With HSEsol, we obtain for magnesium boron nitride [P63/mmc, no. 194] (biaxial ε_∥ = -0.8%, (10-10) plane) a calculated minimum vertical band gap of 2.357 eV.
With HSE12s, we obtain for PNO [Cc, no. 9] a calculated minimum vertical band gap of 7.524 eV.
Calculations on FeZn2 [Cmcm, no. 63] with HSE06 yield a volume of 13.9 Å^3/atom.
Calculations on Hf2Sn3S10 [P-3m1, no. 164] with HSE06+D3(BJ) yield a volume of 21.5 Å^3/atom.
With HSE06, we obtain for PdAu2Zn2 [R-3m, no. 166] (external pressure of 3 GPa) an electronic DOS in a window of about ±0.2 eV centered on the Fermi energy of 0.186 states/eV per atom.
Calculations on Cs2ThSnS4 [P2/m, no. 10] with PBEsol (remark: without LO-TO splitting) yield a maximum zone-center phonon frequency (no LO-TO splitting) of 284 cm^-1.
Calculations on Fe7Ni [Im-3m] with r²SCAN yield a lowest q = 0 optical phonon frequency ν_opt (minus sign if imaginary) of 164.0 cm^-1.
With WC, we obtain for AgIn2AlF6 [Fm-3m, no. 225] (remark: doubtful: it includes the strain energy of another functional's geometry) a ΔH_f of -2.30 eV atom⁻¹.
With optPBE-vdW, we obtain for Ti2NbGe2Si4 [C222, no. 21] a ΔH_f of -0.39 eV atom⁻¹.
Calculations on germanium ditelluride [Fdd2, no. 43] (biaxial ε_∥ = +1.5%, (001) plane) with PET-OMat-S+D3(BJ) (machine-learned potential) (remark: without LO-TO splitting) yield a maximum zone-center phonon frequency (no LO-TO splitting) of 247 cm^-1.
With r²SCAN, we obtain for LaNiO4 [P-1] (remark: doubtful: this method may have relaxed the cell to another structure than the given one; without LO-TO splitting) a maximum zone-center phonon frequency (no LO-TO splitting) of 850 cm^-1.
With HSE06, we obtain for InGa4P3Sb2 [R3m, no. 160] (biaxial ε_∥ = +1.5%, (0001) plane) a volume of 25.3 Å^3/atom.
Calculations on WMo2Se2Te4 [P-6m2, no. 187] (biaxial ε_∥ = -1.5%, (0001) plane) with DD-PBE0 yield a calculated minimum vertical band gap of 1.016 eV.
With HSE06, we obtain for Mo4Pt3Ag [Cmm2] a calculated band gap of 0.00 eV.
Calculations on AuSnSb [F-43m, no. 216] with LDA yield a volume of 24.8 Å^3/atom.
With WC, we obtain for BaCd2O3 [Immm] a calculated band gap of 0.30 eV.
With r²SCAN, we obtain for GeSi5 [Cmc21] a modulus of rigidity (Hill average) of 51.79 GPa, an aggregate Young's modulus Y (VRH) of 128.3 GPa, a Poisson's ratio from the Hill-averaged bulk and shear moduli of 0.238, a theoretical Vickers hardness (H_v, empirical model) of 7.821 GPa and a longitudinal sound speed in the polycrystalline material of 7.504 km s⁻¹.
With HSE06, we obtain for Ti4ZnC2S [P-6m2] a volume of 13.0 Å^3/atom.
With DD-r2SCANH, we obtain for Ag2SnGeBr6 [R3, no. 146] (-4.5% strain along [0001], no Poisson relaxation) a calculated minimum vertical band gap of 4.282 eV.
Calculations on HfNbZn6 [P4/mmm] with GAM yield an electronic DOS in a window of about ±0.2 eV centered on the Fermi energy of 0.507 states/eV per atom.
Calculations on Li2MgHgN2 [R3m, no. 160] with LDA yield a ΔH_f of -0.57 eV atom⁻¹.
Calculations on Cd5HgSe4Te2 [P3m1] with PBEsol yield a ΔH_f of -0.43 eV atom⁻¹.
Calculations on ZrSnS4 [P3m1] (2 + 2 superlattice) with r2SCAN+D3(BJ) (remark: doubtful: the k-mesh, or the interpolation on it, may be too coarse) yield a direction-averaged lattice contribution to the thermal conductivity at 300 K of 9.001 W/m·K, a κ_ph(300 K) perpendicular to the c axis of 12.93 W/m·K, a κ_L,c(300 K) of 1.146 W/m·K and a κ_l,avg (300 K, no isotope scattering) of 9.187 W/m·K.
Calculations on BaCaC4N4S4 [C2] with SCAN (remark: doubtful: it includes the strain energy of another functional's geometry) yield a ΔH_f of -0.60 eV atom⁻¹.